Simulation summary

| Compound | Case | Method | Remark | ε(+1/-1) − E_VBM, In₀.₅Ga₀.₅As [eV] |
|---|---|---|---|---|
| interstitial H near the interface of Al2O3 on As-terminated In0.5Ga0.5As(001) | 5.0 Å into the amorphous Al2O3 from interface 1, the upper As-terminated (001) face of In0.5Ga0.5As against Al2O3, bonded to 1 O at charge +1, bonded to 2 Al at charge -1 | DFT (r2SCAN) | one site in one model; one charge is only metastable; its depth differs with its charge; the same calculation in HSE06 missed its lab check | -0.32 |